Computed values

formula, case, method, remark, result
F-43m InSb containing 9.0×10²⁰ cm⁻³ of Te_Sb defects (6.25% of Sb sites), "ordered doping with neutral centers, lattice parameters constrained to undoped r2SCAN+rVV10 values, excluding spin-orbit coupling", HSE06 on r2SCAN geometries, this method missed its lab check, "calculated carrier-induced bandgap shift at matched electron density (undoped host, uniform neutralising background) -0.036 eV"
GaAs (F-43m) with a substitutional mercury concentration of 1.4×10²¹ cm⁻³ (6.25% of the gallium sublattice), "regularly spaced neutral dopants, constrained to the pristine r2SCAN cell, no SO coupling", HSE06 on r2SCAN geometries, this method missed its lab check, "calculated change in Eg on adding as many holes to the undoped host in jellium -0.024 eV; increase in the optical gap ΔEg,opt (undoped host, equal hole density in jellium) 0.633 eV; optical effective mass m*_opt of the dopant-free host with as many holes and a uniform neutralizing background 0.429 m_0; unscreened plasmon energy of the undoped host at matched hole density in a homogeneous neutralizing background 2.10 eV"
MgZnO2 (Pmc21) with In on 6.25% of the Zn sites (1.3×10²¹ cm⁻³), "ordered alloy, periodic array of neutral dopants, at the undoped r2SCAN lattice, no spin-orbit coupling", LAK on r2SCAN geometries, the same calculation in HSE06 missed its lab check, "calculated carrier-induced bandgap shift at matched electron density (undoped host, uniform neutralising background) -0.011 eV; shift of the absorption edge to higher energy in the dopant-free host with the same number of extra electrons in jellium 1.085 eV; optical effective mass of the undoped host with the same number of electrons added in a jellium background 0.504 m_0; unscreened plasma energy Ep of the undoped host with an equal conduction-electron density on a uniform positive background 1.90 eV"
Cl-doped wurtzite CdS (P6₃mc) with Cl on 2.78% of the S sites (5.5×10²⁰ cm⁻³), "ordered doping with neutral centers, lattice parameters constrained to undoped r2SCAN+rVV10 values, excluding spin-orbit coupling", LAK on r2SCAN geometries, the same calculation in HSE06 missed its lab check, "calculated carrier-induced bandgap shift at matched electron density (undoped host, uniform neutralising background) 0.000 eV; shift of the absorption edge to higher energy in the dopant-free host with the same number of extra electrons in jellium 1.026 eV; optical effective mass of the undoped host with the same number of electrons added in a jellium background 0.382 m_0; unscreened plasma energy Ep of the undoped host with an equal conduction-electron density on a uniform positive background 1.41 eV"
heavily doped SiGe (F-43m) with 1.56% substitution of Ge by V ([V] = 3.7×10²⁰ cm⁻³), "ordered alloy supercell, periodic charge-neutral doping, pristine r2SCAN lattice constants, SOC not included", LAK on r2SCAN geometries, the same calculation in HSE06 missed its lab check, calculated change in Eg on adding as many holes to the undoped host in jellium 0.007 eV; optical effective mass m*_opt of the dopant-free host with as many holes and a uniform neutralizing background 0.314 m_0; unscreened plasmon energy of the undoped host at matched hole density in a homogeneous neutralizing background 1.27 eV
GaAlAs2 (P-4m2) with Zn on 6.25% of the Al sites (6.8×10²⁰ cm⁻³), "ordered alloy, periodic array of neutral dopants, at the undoped r2SCAN lattice, no spin-orbit coupling", LAK on r2SCAN geometries, the same calculation in HSE06 missed its lab check, "calculated change in Eg on adding as many holes to the undoped host in jellium 0.009 eV; increase in the optical gap ΔEg,opt (undoped host, equal hole density in jellium) 0.226 eV; optical effective mass m*_opt of the dopant-free host with as many holes and a uniform neutralizing background 0.500 m_0; unscreened plasmon energy of the undoped host at matched hole density in a homogeneous neutralizing background 1.37 eV"
AlP (F-43m) with a substitutional carbon concentration of 1.5×10²¹ cm⁻³ (6.25% of the phosphorus sublattice), "regularly spaced neutral dopants, constrained to the pristine r2SCAN cell, no SO coupling", TASK on r2SCAN geometries, the same calculation in HSE06 missed its lab check, calculated change in Eg on adding as many holes to the undoped host in jellium 0.060 eV; optical effective mass m*_opt of the dopant-free host with as many holes and a uniform neutralizing background 0.658 m_0; unscreened plasmon energy of the undoped host at matched hole density in a homogeneous neutralizing background 1.78 eV
"MgZnO2:Al (space group Pmc2₁) with Al substituting 12.5% of Mg, [Al_Mg] = 2.6×10²¹ cm⁻³", "ordered alloy supercell, periodic charge-neutral doping, pristine r2SCAN lattice constants, SOC not included", TASK on r2SCAN geometries, the same calculation in HSE06 missed its lab check, "calculated carrier-induced bandgap shift at matched electron density (undoped host, uniform neutralising background) -0.184 eV; shift of the absorption edge to higher energy in the dopant-free host with the same number of extra electrons in jellium 1.350 eV; optical effective mass of the undoped host with the same number of electrons added in a jellium background 0.593 m_0; unscreened plasma energy Ep of the undoped host with an equal conduction-electron density on a uniform positive background 2.48 eV"
zirconium-doped Zn2SnO4 (P4122) with Zr substituting on 3.12% of Zn sites (7.7×10²⁰ cm⁻³), "neutral dopants periodically arranged on sites of symmetry 2 with 6-fold oxygen coordination, undoped lattice constants from r2SCAN, SOC omitted", LAK on r2SCAN geometries, "the same calculation in HSE06 missed its lab check; another form is close in energy, and other methods may prefer it", "calculated carrier-induced bandgap shift at matched electron density (undoped host, uniform neutralising background) -0.008 eV; shift of the absorption edge to higher energy in the dopant-free host with the same number of extra electrons in jellium 1.353 eV; optical effective mass of the undoped host with the same number of electrons added in a jellium background 0.465 m_0; unscreened plasma energy Ep of the undoped host with an equal conduction-electron density on a uniform positive background 2.14 eV"
cerium-doped Zn2SnO4 (P4122) with Ce substituting on 3.12% of Zn sites (7.7×10²⁰ cm⁻³), "dopants: neutral and periodic, site neighbors: 4 O, lattice: undoped r2SCAN, SOC: off", TASK on r2SCAN geometries, the same calculation in HSE06 missed its lab check; the relaxation didn't fully converge, "calculated carrier-induced bandgap shift at matched electron density (undoped host, uniform neutralising background) -0.028 eV; shift of the absorption edge to higher energy in the dopant-free host with the same number of extra electrons in jellium 0.858 eV; optical effective mass of the undoped host with the same number of electrons added in a jellium background 0.414 m_0; unscreened plasma energy Ep of the undoped host with an equal conduction-electron density on a uniform positive background 1.60 eV"
W-site-doped 2H-WSe2 (P63/mmc) with an atomic ratio V/(W + V) of 4.17% (6.7×10²⁰ cm⁻³), "bulk layered compound, periodic impurities in the neutral charge state, lattice vectors from r2SCAN+rVV10 before doping, SOC off", LAK on r2SCAN+rVV10 geometries, the same calculation in HSE06 missed its lab check, calculated change in Eg on adding as many holes to the undoped host in jellium 0.001 eV
"MgZnO2:Si (space group Pmc2₁) with Si substituting 6.25% of Zn, [Si_Zn] = 1.3×10²¹ cm⁻³", "ordered alloy supercell, periodic charge-neutral doping, pristine r2SCAN lattice constants, SOC not included", HSE06 on r2SCAN geometries, this method missed its lab check, "calculated carrier-induced bandgap shift at matched electron density (undoped host, uniform neutralising background) -0.300 eV; shift of the absorption edge to higher energy in the dopant-free host with the same number of extra electrons in jellium 1.419 eV; optical effective mass of the undoped host with the same number of electrons added in a jellium background 0.548 m_0; unscreened plasma energy Ep of the undoped host with an equal conduction-electron density on a uniform positive background 2.58 eV"
Ia-3 phase of In2O3 with selenium incorporated at 3.12% of its indium sites (9.5×10²⁰ dopants per cm³), "neutral dopants periodically arranged on sites of symmetry 1 with 6-fold oxygen coordination, undoped lattice constants from r2SCAN, SOC omitted", r2SCAN, "the same calculation in HSE06 missed its lab check; another form is close in energy, and other methods may prefer it", "calculated carrier-induced bandgap shift at matched electron density (undoped host, uniform neutralising background) -0.020 eV; shift of the absorption edge to higher energy in the dopant-free host with the same number of extra electrons in jellium 1.206 eV; optical effective mass of the undoped host with the same number of electrons added in a jellium background 0.388 m_0; unscreened plasma energy Ep of the undoped host with an equal conduction-electron density on a uniform positive background 1.84 eV"
BAs (F-43m) with a substitutional germanium concentration of 2.3×10²¹ cm⁻³ (6.25% of the arsenic sublattice), "regularly spaced neutral dopants, constrained to the pristine r2SCAN cell, no SO coupling", TASK on r2SCAN geometries, the same calculation in HSE06 missed its lab check, calculated change in Eg on adding as many holes to the undoped host in jellium 0.039 eV; optical effective mass m*_opt of the dopant-free host with as many holes and a uniform neutralizing background 0.343 m_0; unscreened plasmon energy of the undoped host at matched hole density in a homogeneous neutralizing background 3.03 eV
F-43m CdTe containing 9.0×10²⁰ cm⁻³ of Sb_Te defects (6.25% of Te sites), "ordered doping with neutral centers, lattice parameters constrained to undoped r2SCAN+rVV10 values, excluding spin-orbit coupling", LAK on r2SCAN geometries, the same calculation in HSE06 missed its lab check, "calculated change in Eg on adding as many holes to the undoped host in jellium 0.014 eV; increase in the optical gap ΔEg,opt (undoped host, equal hole density in jellium) 0.385 eV; optical effective mass m*_opt of the dopant-free host with as many holes and a uniform neutralizing background 0.649 m_0; unscreened plasmon energy of the undoped host at matched hole density in a homogeneous neutralizing background 1.39 eV"
"Zn2SnO4 (P4122) with F replacing 6.25% of the O atoms, i.e. 3.1×10²¹ F atoms per cm³", "neutral dopants in a periodic cell, adjacent to 3 Zn and 1 Sn, pure-host r2SCAN lattice, point group 1 at the site, spin-orbit coupling excluded", HSE06 on r2SCAN geometries, "this method missed its lab check; another form is close in energy, and other methods may prefer it", "calculated carrier-induced bandgap shift at matched electron density (undoped host, uniform neutralising background) -0.291 eV; shift of the absorption edge to higher energy in the dopant-free host with the same number of extra electrons in jellium 1.766 eV; optical effective mass of the undoped host with the same number of electrons added in a jellium background 0.539 m_0; unscreened plasma energy Ep of the undoped host with an equal conduction-electron density on a uniform positive background 2.81 eV"
diamond-structure Si (Fd-3m) in which Zn replaces 1.56% of the atoms (N_Zn = 7.7×10²⁰ cm⁻³), "regularly spaced neutral dopants, constrained to the pristine r2SCAN cell, no SO coupling", TASK on r2SCAN geometries, the same calculation in HSE06 missed its lab check, calculated change in Eg on adding as many holes to the undoped host in jellium 0.034 eV; optical effective mass m*_opt of the dopant-free host with as many holes and a uniform neutralizing background 0.363 m_0; unscreened plasmon energy of the undoped host at matched hole density in a homogeneous neutralizing background 2.42 eV
γ-InSe (R3m) with P on 6.25% of the Se sites (1.1×10²¹ cm⁻³), "bulk layered crystal, periodic array of neutral dopants, site beside 3 In (in its layer's lower half, along z), at the undoped r2SCAN+rVV10 lattice, site symmetry 3m, no spin-orbit coupling", LAK on r2SCAN+rVV10 geometries, "the same calculation in HSE06 missed its lab check; another form is close in energy, and other methods may prefer it", "calculated change in Eg on adding as many holes to the undoped host in jellium 0.022 eV; increase in the optical gap ΔEg,opt (undoped host, equal hole density in jellium) 0.899 eV; optical effective mass m*_opt of the dopant-free host with as many holes and a uniform neutralizing background 0.680 m_0; unscreened plasmon energy of the undoped host at matched hole density in a homogeneous neutralizing background 1.47 eV"
cubic BN (F-43m) containing 5.3×10²¹ cm⁻³ substitutional Se on N sites (6.25% site fraction), "regularly spaced neutral dopants, constrained to the pristine r2SCAN cell, no SO coupling", HSE06 on r2SCAN geometries, this method missed its lab check, "calculated carrier-induced bandgap shift at matched electron density (undoped host, uniform neutralising background) -0.188 eV; optical effective mass of the undoped host with the same number of electrons added in a jellium background 0.452 m_0; unscreened plasma energy Ep of the undoped host with an equal conduction-electron density on a uniform positive background 4.03 eV"
germanium (space group Fd-3m) substitutionally doped with vanadium to 3.4×10²⁰ atoms/cm³ (0.781 atomic percent), "non-SOC calculation, ordered array of neutral impurities, host at its undoped r2SCAN lattice constants, conduction band edge defined at L", r2SCAN, the same calculation in HSE06 missed its lab check; the band edge that is followed isn't the host's outermost in this method, calculated change in Eg on adding as many holes to the undoped host in jellium 0.004 eV
BP (F-43m) with S on 3.12% of the P sites (1.3×10²¹ cm⁻³), "periodic array of neutral dopants, at the undoped r2SCAN lattice, no spin-orbit coupling", HSE06 on r2SCAN geometries, this method missed its lab check, "calculated carrier-induced bandgap shift at matched electron density (undoped host, uniform neutralising background) -0.033 eV; optical effective mass of the undoped host with the same number of electrons added in a jellium background 0.407 m_0; unscreened plasma energy Ep of the undoped host with an equal conduction-electron density on a uniform positive background 2.13 eV"
BAs (F-43m) with C on 1.56% of the B sites (5.7×10²⁰ cm⁻³), "periodic array of neutral dopants, at the undoped r2SCAN lattice, no spin-orbit coupling", HSE06 on r2SCAN geometries, this method missed its lab check, "calculated carrier-induced bandgap shift at matched electron density (undoped host, uniform neutralising background) -0.019 eV; optical effective mass of the undoped host with the same number of electrons added in a jellium background 0.323 m_0; unscreened plasma energy Ep of the undoped host with an equal conduction-electron density on a uniform positive background 1.56 eV"
"heavily Ge-doped α-Ga2O3 (R-3c), [Ge] = 6.5×10²⁰ cm⁻³ (1.56% of Ga sites)", "regularly spaced neutral dopants, constrained to the pristine r2SCAN cell, no SO coupling", r2SCAN, the same calculation in HSE06 missed its lab check, "calculated carrier-induced bandgap shift at matched electron density (undoped host, uniform neutralising background) -0.009 eV; optical effective mass of the undoped host with the same number of electrons added in a jellium background 0.373 m_0; unscreened plasma energy Ep of the undoped host with an equal conduction-electron density on a uniform positive background 1.55 eV"
"iodine-doped cubic ZnS (space group F-43m), 3.12% S-site substitution, 8.0×10²⁰ cm⁻³", "regularly spaced neutral dopants, constrained to the pristine r2SCAN cell, no SO coupling", LAK on r2SCAN geometries, the same calculation in HSE06 missed its lab check, "calculated carrier-induced bandgap shift at matched electron density (undoped host, uniform neutralising background) -0.001 eV"